Task: estimate the PBE result for orthorhombic GeSi2 in Imma, orthorhombic.
Answer: hole mass (harmonic mean over directions) 0.174 m_e

Q: What does WC give for GaAlBN3 in P3m1?
A: The hole mass (harmonic mean over directions) is 0.660 m_e.

Task: estimate the PBEsol result for CsPbBr2I in Amm2 (+3% uniaxial strain along [100], other dimensions held).
Answer: hole mass (harmonic mean over directions) 0.183 m_e, energy relative to the unstrained cell 4.117 meV/atom and uniaxial stress, positive in tension 1.011 GPa

Task: estimate the rev-vdW-DF2 result for Ge4SSe3 in Cm.
Answer: hole mass (harmonic mean over directions) 0.414 m_e and energy relative to the Pm order -0.656 meV/atom

Task: estimate the PBE+D3(BJ) result for monoclinic In4Te5O in Cm, monoclinic (remark: doubtful).
Answer: hole mass (harmonic mean over directions) 0.831 m_e

Task: estimate the PBEsol result for Au8O3S in P-42m (+1.6% biaxial strain in the (001) plane, other dimensions held).
Answer: hole mass (harmonic mean over directions) 0.293 m_e, energy relative to the unstrained cell 5.958 meV/atom and mean in-plane stress, positive in tension 3.166 GPa

Task: estimate the PBE result for hexagonal SiO2 in P6_222, hexagonal (uniaxially strained by +0.5% along [1-100]) (remark: doubtful).
Answer: hole mass (harmonic mean over directions) 3.056 m_e

Task: estimate the rev-vdW-DF2 result for monoclinic MnPO3 in C2/m, monoclinic.
Answer: hole mass (harmonic mean over directions) 2.655 m_e and largest spin moment on one atom 4.473 μB

Task: estimate the PBEsol result for monoclinic Ga3Al3As2Sb4 in Cm, monoclinic.
Answer: hole mass (harmonic mean over directions) 0.137 m_e

Q: What does LDA give for trigonal Ba3SrTa2O9 in P-3m1, trigonal (remark: doubtful)?
A: The hole mass (harmonic mean over directions) is 1.481 m_e.

Task: estimate the PBE result for monoclinic TiGe3O8 in C2/m, monoclinic (biaxially strained by +1% in the (010) plane).
Answer: hole mass (harmonic mean over directions) 1.487 m_e

Q: What does r2SCAN give for trigonal ordered Mg0.5Zn0.5O in P3m1, trigonal (biaxially strained by -3% in the (10-10) plane)?
A: The hole mass (harmonic mean over directions) is 1.260 m_e, the energy relative to the unstrained cell is 20.58 meV/atom and the mean in-plane stress, positive in tension is -12.13 GPa.

Q: What does PBE give for hexagonal NaInGeS4 in P6_3, hexagonal (remark: doubtful)?
A: The hole mass (harmonic mean over directions) is 1.754 m_e.

Q: What does PBE+D3(BJ) give for ZrCl4 in P2/c (-3% uniaxial strain along [010]) (remark: doubtful)?
A: The hole mass (harmonic mean over directions) is 1.745 m_e.

Q: What does PBE give for trigonal Al6P5N in P31m, trigonal?
A: The hole mass (harmonic mean over directions) is 0.435 m_e, the shear modulus (Hill average) is 50.30 GPa, the Young's modulus (Hill average) is 127.2 GPa, the elastic constant C11 is 163.5 GPa and the elastic constant C12 is 61.02 GPa.

Q: What does r2SCAN give for HfZrN2O in Cm (+4.5% biaxial strain in the (010) plane, other dimensions held)?
A: The hole mass (harmonic mean over directions) is 1.093 m_e, the energy relative to the unstrained cell is 75.14 meV/atom and the mean in-plane stress, positive in tension is 20.24 GPa.

Task: estimate the PW91 result for CdZnTe2 in P3m1.
Answer: hole mass (harmonic mean over directions) 0.186 m_e

Q: What does LDA+U give for orthorhombic CdZnMn4O8 in F222, orthorhombic (remark: doubtful)?
A: The hole mass (harmonic mean over directions) is 1.730 m_e.

Task: estimate the PBEsol result for a two-dimensional structure of ordered W0.5Mo0.5O3 (uniaxial strain εyy = +1%, y in-plane and ⊥ shortest lattice vector).
Answer: hole mass (harmonic mean over directions) 1.244 m_e

Task: estimate the PBE result for Zr3Si3N8 in R3 (-4.5% biaxial strain in the (0001) plane).
Answer: hole mass (harmonic mean over directions) 2.073 m_e

Task: estimate the GLLB-SC result for a two-dimensional structure of Bi2Te2S.
Answer: hole mass (harmonic mean over directions) 0.377 m_e

Q: What does LDA give for MgZn5O6 in Cm (+0.8% biaxial strain in the (001) plane)?
A: The hole mass (harmonic mean over directions) is 0.555 m_e, the energy relative to the unstrained cell is 0.828 meV/atom and the mean in-plane stress, positive in tension is 1.389 GPa.

Q: What does r2SCAN give for orthorhombic Ge2ZrSiO6 in Amm2, orthorhombic?
A: The hole mass (harmonic mean over directions) is 0.874 m_e.

Task: estimate the PBE result for PbGeSiN4 in Pm (remark: doubtful).
Answer: hole mass (harmonic mean over directions) 1.520 m_e

Q: What does r2SCAN give for tetragonal Ga4NP3 in P-4m2, tetragonal (applied [100]–[001] shear of +2.25%)?
A: The hole mass (harmonic mean over directions) is 0.231 m_e, the energy relative to the unstrained cell is 2.227 meV/atom and the shear stress is 1.790 GPa.

Task: estimate the LDA result for PbZnS2 in Cm (+1.5% biaxial strain in the (010) plane).
Answer: hole mass (harmonic mean over directions) 0.499 m_e

Task: estimate the LDA result for trigonal InGa2AlSe4 in P3m1, trigonal (biaxially strained by -1% in the (0001) plane).
Answer: hole mass (harmonic mean over directions) 0.271 m_e

Q: What does PBEsol give for orthorhombic GaNbO4 in Pmc2_1, orthorhombic?
A: The hole mass (harmonic mean over directions) is 3.685 m_e, the shear modulus (Hill average) is 19.48 GPa and the Young's modulus (Hill average) is 47.15 GPa.

Q: What does RPBE+SOC give for a two-dimensional structure of WMo2S6?
A: The hole mass (harmonic mean over directions) is 0.471 m_e.

Q: What does PBE give for monoclinic Pb2O3 in P2_1/c, monoclinic (uniaxially strained by +3.6% along [100])?
A: The hole mass (harmonic mean over directions) is 2.329 m_e, the energy relative to the unstrained cell is 6.599 meV/atom and the uniaxial stress, positive in tension is 3.511 GPa.

Q: What does PBE+D3(BJ) give for orthorhombic AlB7N8 in Cmm2, orthorhombic (uniaxially strained by -3% along [001])?
A: The hole mass (harmonic mean over directions) is 2.518 m_e, the energy relative to the unstrained cell is 18.79 meV/atom and the uniaxial stress, positive in tension is -21.17 GPa.

Q: What does r2SCAN give for BiSbTe3 in C2?
A: The hole mass (harmonic mean over directions) is 0.444 m_e.
Experimentally, BiSbTe3 (R-3m) has a hole mass of 0.14 m_e (single crystal, cyclotron mass, p-type metallic sample, Shubnikov-de Haas oscillations).